Y3IrAl3SnGe [P-6, No. 174] | r2SCAN | avg. Im ε_inter for λ from 800 to 2500 nm: 11
RaLaNiRuO6 [I-4, No. 82] | r²SCAN+U shifted to the HSE06 gap | n_o(589 nm): 2.62 | refractive index n_c at 589 nm: 2.63